In₆N₂AsPSb₂ in Cm, monoclinic was studied in PET-OMAD-S (machine-learned potential), where its shear modulus (Hill average) equals 16.72 GPa, its Young's modulus (Hill average) equals 45.84 GPa, its highest zone-centre vibration of the computed cell equals 472.8 cm⁻¹, its energy of mixing from In3NAsSb and In3NPSb in the P3m1 structure equals 0.404 meV/atom, its Poisson's ratio (Hill average) equals 0.371 and its longitudinal speed of sound in a polycrystal equals 3.708 km/s.
Within PET-OMAD-S (machine-learned potential), TaSiBi in P4/nmm is found to have a shear modulus (Hill average) of 71.44 GPa, a Young's modulus (Hill average) of 179.0 GPa, an elastic constant C11 of 187.0 GPa, an elastic constant C12 of 103.4 GPa, an elastic constant C13 of 89.16 GPa and an elastic constant C33 of 155.9 GPa.